{"compound": "VMnGa", "space_group": "I4mm", "method": "HSE06", "density of states N(E) averaged over approximately EF ± 0.2 eV [states/eV per atom]": 0.557, "average vF [10⁵ m/s]": 4.219, "shear modulus (VRH average) [GPa]": 115.2, "isotropic Young's modulus in the Voigt–Reuss–Hill (VRH) scheme [GPa]": 290.1, "second-order elastic constant C11 [GPa]": 353.9, "second-order elastic constant C12 [GPa]": 144.1}
{"compound": "Ni5GeGa", "space_group": "No. 123", "method": "TM", "density of states N(E) averaged over approximately EF ± 0.2 eV [states/eV per atom]": 0.905}
{"compound": "BiIn2SbTe6", "space_group": "No. 8", "method": "r²SCAN+rVV10", "density of states N(E) averaged over approximately EF ± 0.2 eV [states/eV per atom]": 0.086}
{"compound": "MgTlO6Br", "space_group": "No. 149", "method": "r2SCAN", "density of states N(E) averaged over approximately EF ± 0.2 eV [states/eV per atom]": 0.396}
{"compound": "V2PdCuS4", "space_group": "No. 164", "method": "PBEsol", "density of states N(E) averaged over approximately EF ± 0.2 eV [states/eV per atom]": 0.365, "shear modulus (VRH average) [GPa]": 53.51, "isotropic Young's modulus in the Voigt–Reuss–Hill (VRH) scheme [GPa]": 140.1, "second-order elastic constant C11 [GPa]": 177.8, "second-order elastic constant C12 [GPa]": 48.14, "second-order elastic constant C13 [GPa]": 73.29}
{"compound": "BeCdSn2Bi4", "space_group": "No. 82", "method": "r²SCAN+rVV10+SOC", "density of states N(E) averaged over approximately EF ± 0.2 eV [states/eV per atom]": 0.115}
{"compound": "W5Ru3", "space_group": "Pm", "method": "HSEsol", "density of states N(E) averaged over approximately EF ± 0.2 eV [states/eV per atom]": 0.538}
{"compound": "Ta3B2", "space_group": "P4/mbm", "method": "PBEsol", "density of states N(E) averaged over approximately EF ± 0.2 eV [states/eV per atom]": 0.263}
{"compound": "Ag2CdPbO4", "space_group": "No. 121", "method": "TASK", "density of states N(E) averaged over approximately EF ± 0.2 eV [states/eV per atom]": 0.240}
{"compound": "CaAuSi3", "space_group": "No. 107", "system": "on the lattice of CaCuSi3", "method": "rev-vdW-DF2", "density of states N(E) averaged over approximately EF ± 0.2 eV [states/eV per atom]": 0.241}
{"compound": "Pd2InSn", "space_group": "No. 123", "method": "PBEsol", "density of states N(E) averaged over approximately EF ± 0.2 eV [states/eV per atom]": 0.314, "shear modulus (VRH average) [GPa]": 27.85, "isotropic Young's modulus in the Voigt–Reuss–Hill (VRH) scheme [GPa]": 77.96, "second-order elastic constant C11 [GPa]": 154.8, "second-order elastic constant C12 [GPa]": 119.4, "second-order elastic constant C13 [GPa]": 115.7}
{"compound": "Zr2InN", "space_group": "No. 194", "method": "r2SCAN", "density of states N(E) averaged over approximately EF ± 0.2 eV [states/eV per atom]": 0.404}